Calculated properties

Within DFT-r2SCAN, the (001) surface plane of ThSiS (I4/mmm, no. 139) is found to have a surface energy σ of 0.50 J m-2. The (211) surface plane of alpha-niobium subcarbide (Pnma, no. 62) was studied in r2SCAN+rVV10, where its electron work function equals 4.40 eV. The (201) surface of Zr4PdSi (P4/mcc) was studied in DFT-r2SCAN, where its electron work function equals 3.60 eV. The (110) surface plane of ScTi<sub>2</sub>Co<sub>3</sub> (P4/mmm, no. 123) was studied in RPBE, where its oxygen adsorption energy calculated with the RPBE functional equals -2.22 eV, its carbon adsorption energy calculated with the RPBE functional equals 0.73 eV and its RPBE adsorption energy of C relative to that of O equals 2.953 eV. Within DFT-r2SCAN, the (131) surface of NbZn5 (Cmmm) is found to have a surface energy σ of 1.46 J m-2. Within DFT-r2SCAN, the (110) surface plane of Ti<sub>2</sub>FeRu<sub>3</sub>Rh<sub>2</sub>B<sub>2</sub> (Pbam, no. 55) (slab: large) is found to have an adsorption energy E<sub>ads</sub> of H at the r2SCAN level of -0.957 eV. Within r2SCAN+U, ZnCoFe<sub>4</sub>O<sub>8</sub> (R3m, no. 160) (element: Li) is found to have an average binding energy of interstitial Li of 1.83 eV, an average Li intercalation voltage of 1.83 V, a volumetric strain ΔV/V<sub>0</sub> due to filling with Li of 3.0 % and an energy above the convex hull of competing phases when fully loaded with lithium of 62 meV atom⁻¹. The (03-1) surface plane of Zn<sub>3</sub>AuGaS<sub>5</sub> (P1, no. 1) was studied in band alignment in G0W0 (on r2SCAN's bands) (remark: a learned potential puts a cut that couldn't be used 0.08 J/m² lower), where its quasiparticle ionisation energy (IE) from G_0W_0 equals 6.79 eV and its one-shot GW electron affinity at the most stable facet equals 4.15 eV. The (131) surface plane of TiTa<sub>5</sub>C<sub>6</sub> (C2/m, no. 12) was studied in DFT-r2SCAN, where its surface energy σ equals 1.78 J m-2. Bi<sub>3</sub>InS<sub>6</sub> (R3m, no. 160) was studied in r2SCAN+rVV10, where its bulk modulus B<sub>0</sub> equals 36 GPa. The (112) surface plane of ZrIn<sub>3</sub> (I4/mmm, no. 139) was studied in DFT-r2SCAN, where its surface energy σ equals 0.89 J m-2. Within DFT-r2SCAN, Sc3GaO6 (R-3) (no spin) is found to have a mass per unit volume of 4.39 g/cm³ and a cohesive energy of 6.60 eV per atom. thorium germanate (I4<sub>1</sub>/amd, no. 141) was studied in DFT-HSE06, where its calculated minimum direct band gap equals 6.01 eV, its bandgap calculated with spin–orbit coupling (SOC) equals 5.75 eV, its mass per unit volume equals 7.13 g/cm³ and its energy relative to the most stable decomposition products equals -33 meV atom⁻¹. Experimentally, it has a density of 7.08 g/cm³ (zircon (β), directly measured density). Within r2SCAN+rVV10, CuScS<sub>2</sub> (P3m1, no. 156) is found to have a heat of formation of -1.51 eV per atom. Within DFT-r2SCAN, Mg2GeS4 (Pnma) is found to have a shallow-donor binding energy in the hydrogenic effective-mass approximation of 114.9 meV, an orbit radius of a donor electron in the hydrogenic model of 6.9 angstrom and a static dielectric constant for point-charge screening of 9.3. Within r2SCAN+rVV10, Rb<sub>2</sub>PbO<sub>2</sub> (P-1, no. 2) is found to have a modulus of elasticity in shear of 12 GPa and an E-modulus of 30 GPa. Ba<sub>2</sub>Cu<sub>2</sub>HfS<sub>5</sub> (C2/m, no. 12) was studied in DFT-r2SCAN, where its mass per unit volume equals 5.53 g/cm³, its energy relative to the most stable decomposition products equals -26 meV atom⁻¹ and its cohesive energy equals 4.96 eV per atom. Within r2SCAN+rVV10, Sc<sub>3</sub>CoC<sub>4</sub> (Immm, no. 71) is found to have an elongation of the Wulff shape of 1.02, a Wulff shape flatness of 1.15, an average surface energy of the equilibrium crystal shape of 2.02 J m-2, a 5 nm particle formation energy of -0.380 eV per atom and an equilibrium crystal shape (ECS) sphericity Ψ of 0.91. Within DFT-r2SCAN, Ru<sub>5</sub>ZnGe<sub>4</sub> (P4/mmm, no. 123) is found to have a net spin moment of 0.00 Bohr magnetons per atom. Within DFT-r2SCAN, the (001) surface of La2Cu2Ga (Immm) is found to have an electron work function of 2.03 eV. The (010) surface plane of ZnPdP<sub>2</sub>O<sub>7</sub> (Imma, no. 74) was studied in DFT-r2SCAN, where its surface energy σ equals 0.76 J m-2. Hg<sub>2</sub>BeTe<sub>3</sub> (Cmc2<sub>1</sub>, no. 36) was studied in evGW0, where its calculated band-gap energy equals 1.34 eV. Within DFT-r2SCAN, the (10-10) surface plane of ordered Zr<sub>0.75</sub>Ti<sub>0.25</sub>As (P3m1, no. 156) is found to have an adsorption energy E<sub>ads</sub> of F at the r2SCAN level of -2.51 eV. Within DFT (LDA), Sc<sub>4</sub>HfN<sub>5</sub> (Immm, no. 71) is found to have a modulus of elasticity in shear of 187 GPa and an E-modulus of 447 GPa.